Simulation summary

With HISS, we obtain for Ag2 Ba1 Sb1 Zn1 [No. 44] a calculated band gap of 0.00 eV.
With mBEEF, we obtain for Ga3 Pt1 Y4 [No. 44] (at 1.5 GPa) a density of states within about 0.2 eV of the Fermi level of 0.644 states/eV per atom.
With rSCAN, we obtain for Ge7Si [Cm] (+2.25% uniaxial strain along [100]) a volume of 22.9 Å³ per atom.
Calculations on Al4 Fe1 Ni2 [No. 139] with r2SCAN-L yield a calculated band gap of 0.00 eV.